compound & system & method & remark & ¹⁷O NMR quadrupolar coupling parameter C_Q [MHz] \\
\hline
low-density non-crystalline InGaZnO₄ (mass density 5.24 g/cm³) & O atom (bonded to 1 In, 1 Ga and 1 Zn; 3.97 Å from the defect) at interstitial H (charge -1; as a hydroxyl; nearest metals Ga at 2.3 Å, Zn at 2.6 Å, Ga at 2.7 Å, Ga at 3.0 Å and In at 3.6 Å) & HSE06 on r2SCAN geometries & such values missed their lab check; a learned potential made the glass; metals trap two of the electrons, and in HSE06 such forms are almost never as stable as charge +1 & 5.43 \\